Calculated properties

Compound; Case; Method; Migration barrier in all three dimensions [eV]
zincblende gallium phosphide; indium hopping between interstitial positions, q=+1; RPA+ on HSE06's orbitals; 1.10